First-principles data

According to r2SCAN, HfSi2 (space group Cmcm) (C49 structure, axes c < a < b, in tension along [100], other stresses relaxed) (remark: past the first instability in r2SCAN) has a separation of the neighboring silicon atoms pulled apart most under tensile loading to 25% strain of 2.870 Å.